{"formula": "rhombohedral perovskite BiAlO₃", "case": "antimony on the bismuth site (Sb_Bi), doped with 7.14% antimony", "xc": "DFT-HSE06", "a-axis lattice constant [Å]": 5.368, "length of lattice vector c [Å]": 13.41, "⟨d⟩ from the doped site to its 6 NNs [Å]": 2.371, "per-atom volume change ΔV/V_0 [%]": 0.334}